Computed values

Crystal & Space group & Case & Functional & Remark & Result \\
\hline
amorphous SiOₓ (x = 1.5) containing one interstitial Y atom & - & EF = Eg/2 above the VBM & HSE06 on r2SCAN geometries & not checked against measurements; the glass is a bond-switching model & most stable charge state 1 e \\
zinc-blende indium phosphide & No. 216 & Bi substituting for In (Bi_In), net magnetization 0 μB (q = +2), 1 μB (q = +1) & DD-r2SCAN & from an extrapolated curve; such barriers missed their lab check, and real ones can be far lower & classical capture barrier from the configuration-coordinate curves (electron capture at charge +2) 1.06 eV \\
SH/H-terminated Ge(100)-(2×1) (one of each per dimer, all SH on the same side of the dimer row) & - & band of the Ge-S stretch of SH bonded to Ge (2 modes per cell) at the reacting site before the step S-H* + HfCl4 → S-HfCl3* + HCl, cell covering 1.3 square nanometres & rev-vdW-DF2 & not checked against measurements & infrared intensity (per cell, field normal to the surface) 9.4 km/mol \\
TiN(111) where the next N layer is entirely O, one in three of which bears H & - & reaction O-H* + WF6 → O-WF5* + HF (first ligand exchange), cell cross-section 0.93 nm² parallel to the surface & rev-vdW-DF2//r2SCAN+rVV10 & not checked against measurements & adsorption energy before reaction (negative if bound) -0.76 eV; reaction energy (from the separated reactants to the separated products) 0.01 eV; reaction energy (from the separated reactants to the adsorbed products, before desorption) -0.43 eV; desorption energy of the gaseous product 0.44 eV \\
(-111) facet of monoclinic HfO2 hydroxylated to 2.3 terminal and 2.3 bridging OH sites per nm² & - & band of the C-H stretch of CH2 bonded to C and Ga (the lower in wavenumber of 2 such; one mode per cell) at the reacting site after the step O-H* + GaEt3 → O-GaEt2* + C2H6, cell covering 1.3 square nanometres & r2SCAN+rVV10 & such values missed their lab check in r2SCAN+rVV10; the product may have lower forms & harmonic wavenumber 2937 cm-1; anharmonic wavenumber (Morse estimate) 2800 cm-1; harmonic wavenumber with D in place of H 2145 cm-1 \\
thermal ALD of ZrSi2 on Si-terminated ZrSi2(021) (axes c < a < b) from Zr(CH3O)(MeCp)2(CH3), then SiH4 & - & doses: 10 Pa for 2 s then 100 Pa for 10 s, with 5 s purges & a mean-field microkinetic model on r2SCAN+rVV10//rev-vdW-DF2 (worse than guessing on published processes) & this model missed its lab check; the model has no sink for the precursor's carbon, so any that stays limits growth; no growth of ZrSi2, with solid SiC favoured; that may be false, as this functional puts deposition too far uphill & net Si growth per cycle (100 °C) 0.00 atoms/nm²; net Zr growth per cycle (100 °C) 0.00 atoms/nm²; net Si growth per cycle (200 °C) 0.00 atoms/nm²; net Zr growth per cycle (200 °C) 0.00 atoms/nm²; net Si growth per cycle (300 °C) 0.00 atoms/nm²; net Zr growth per cycle (300 °C) 0.00 atoms/nm² \\
an O vacancy near the interface of amorphous SiO2 on β-Ga2O3(010) & - & 0.9 Å into the β-Ga2O3 from interface 1, at a site bonded to 3 Ga, Fermi level at the VBM of β-Ga2O3, against O2 molecules & HSE06 & one site in one model; not checked against measurements & formation energy (charge +2) -1.42 eV; formation energy (charge +1) 1.67 eV; formation energy (charge 0) 4.27 eV \\
diffusion of the pair of substitutional Al and a vacancy on Ta sites along the Σ13 (31-40) twin boundary in WC-type TaN & - & - & RPBE & not checked against measurements; not relaxed in its magnetic state & migration barrier in the easiest direction minus the bulk's -0.64 eV; migration barrier in the easiest direction minus the bulk's, plus the segregation energy -2.44 eV \\